Computed values

1. otherwise bare Si(001)-2×1, band of the Ge-Cl stretch of Cl bonded to Ge (one mode per cell) at the reacting site before the step H* + Cl* → HCl(g) (at the two atoms of one dimer (Si-H and Ge-Cl)), A_cell = 2.4 nm²: PBEsol (remark: not checked against measurements; rough, from few k-points) total in-plane IR intensity per cell (both components added) 28 km/mol
2. Q³ α-cristobalite SiO2(101) surface (4.9 SiOH nm⁻²), band of the antisymmetric Si-Cl stretch of Cl bonded to Si (mixed with the skeletal bend at Si bonded to C, two Cl and O; one mode per cell) at the reacting site after the step O-H* + Si(nPr)Cl3 → O-Si(nPr)Cl2* + HCl, A_cell = 1.6 nm²: r2SCAN+rVV10 (remark: not checked against measurements; the product may have lower forms) IIR per cell (E ⊥ surface) 6.2 km/mol
3. hydroxylated m-HfO2(-111) with 2.3 terminal and 2.3 bridging OH groups per nm², band of the skeletal bend at C bonded to Mo and O (mixed with the skeletal bend at Mo bonded to five C and O; the 2nd highest in wavenumber of 3 such; one mode per cell) at the reacting site after the step Mo(CO)6 → Mo(CO)5* + CO, A_cell = 1.3 nm²: rev-vdW-DF2 (remark: not checked against measurements; the product may have lower forms) IIR per cell (E ⊥ surface) 6.6 km/mol
4. GaN(0001) with NH2 and NH3 coadsorbed in a 3:1 ratio and occupying all top-layer Ga sites, band of the scissor of NH2 bonded to Ga (the 4th highest in wavenumber of 4 such; 3 modes per cell), A_cell = 1.0 nm²: PBEsol (remark: not checked against measurements; the slab has an unscreened polarization field; rough, from few k-points) total in-plane IR intensity per cell (both components added) 84 km/mol
5. β-Si3N4(0001) covered with NH2 (6.0 nm⁻²) and NH (6.0 nm⁻²), band of the symmetric Si-H stretch of SiH2 bonded to I and N (one mode per cell) at the reacting site after the step N-H* + SiH2I2 → N-SiH2I* + HI, A_cell = 1.5 nm²: PBEsol (remark: not checked against measurements; the product may have lower forms) IIR per cell (E ⊥ surface) 8.6 km/mol
6. fluorinated α-Al2O3(0001), with 5.1 terminal F and 5.1 bridging F per nm², band of the Al-F stretch of F bonded to Al (mixed with the motion of the slab's own bonds; 7 modes per cell), 1.4 nm² cell: PBEsol (remark: not checked against measurements; rough, from few k-points) total in-plane IR intensity per cell (both components added) 46 km/mol
7. H/Ge(110) (H-capped everywhere but the reacting site), band of the Ge-H stretch of GeH bonded to three Ge (2 modes per cell) at the reacting site after the step SiH4(g) → SiH3* + H* (at two bonded surface atoms (bare Ge and bare Ge)), A_cell = 1.4 nm²: PBEsol (remark: not checked against measurements; the product may have lower forms) IIR per cell (E ⊥ surface) 21 km/mol
8. Si0.5Ge0.5(100)-(2×1) at 1 ML H coverage (one H on each dimer atom), band of the Si-H stretch of SiH bonded to two Ge and Si (mixed with the Si-H stretch of SiH bonded to three Ge; 2 modes per cell) at the reacting site before the step Si-H* + Hf(NMe2)4 → Si-Hf(NMe2)3* + HNMe2, A_cell = 1.2 nm²: r2SCAN+rVV10 (remark: not checked against measurements; this method's intensities are noisy on Si and Ge, and weak ones by twofold or more; one random arrangement of the alloy) IIR per cell (E ⊥ surface) 49 km/mol
9. Cu(111) with no preadsorbed species, band of the S-C stretch of CH2 bonded to C and S (mixed with the skeletal bend at CH2 bonded to C and S; one mode per cell) at the reacting site after the step EtSH → SEt* + H* (EtSH dissociates at a bond to H), A_cell = 0.9 nm²: r2SCAN+rVV10 (remark: not checked against measurements; the product may have lower forms) IIR per cell (E ⊥ surface) 0.2 km/mol